DFT results

| Formula | Space group | Theory | Result | expt. |
|---|---|---|---|---|
| Lu2Ni2In | #65 | r2SCAN | imaginary part of the dielectric constant due to interband transitions at 3 eV 11; imaginary part of the dielectric constant due to interband transitions at 5 eV 7.2 | - |
| Sr4Ta2O9 | #176 | r2SCAN shifted to the HSE06 gap | n_⊥c (λ = 589 nm) 1.92; RI at 589 nm (along c) 1.83 | - |
| BaZn2P2 | I4/mmm | r2SCAN | in-plane electron effective mass m*_ab 0.21 m0; electron effective mass along c 1.2 m0 | - |
| Zr6CO | #163 | r2SCAN | density of states at the Fermi level 0.51 per eV per atom | - |
| Ta2Co2Al | P4/mbm | r2SCAN | density of states at the Fermi level with spin-orbit coupling 0.34 per eV per atom; E_coh with spin-orbit coupling 5.82 eV per atom | - |
| K6Ti2O7 | #14 | r2SCAN | mean atoms-in-molecules (AIM) charge on K 0.83 e; mean atoms-in-molecules (AIM) charge on Ti 2.14 e; mean atoms-in-molecules (AIM) charge on O -1.33 e | - |
| MoO3 | P6/mmm | r2SCAN | formation enthalpy -1.96 eV per atom | MoO3 (phase not stated): formation enthalpy = -745.6 kJ/mol, or -1.9319 eV/atom (298 K, nonstoichiometric compound) |
| Sc2Mg5In | #38 | r2SCAN | elastic shear modulus 27.3 GPa; elastic modulus (E) 69.4 GPa; Poisson ratio (ν) 0.27; density 3.03 g/cm3; bulk modulus −V(∂P/∂V) 50.6 GPa; elastic anisotropy index Aᵁ 0.64 | - |